Simulation summary

With PET-OMat-S (machine-learned potential), we obtain for the (11-20) surface of GaAlP2 (space group P3m1) (3.8 Å film) a surface energy of 0.62 J/m2.
With DFT-PBEsol, we obtain for a (110) slab of Ti₂ZrN₂O (space group I4mm) (slab thickness = 8.7 Å) a surface energy of 1.23 J/m2.
Calculations on a (010) slab of NbTaP₂ (space group Pmm2) (slab thickness = 11.6 Å) with DFT-r2SCAN yield a surface energy of 2.82 J/m2.
With DFT-PBE, we obtain for a (112̄0) slab of MoHfN₂ (space group P6̄m2) (slab thickness = 4.4 Å) (remark: doubtful: it includes the strain energy of another functional's geometry) a surface energy of 2.33 J/m2.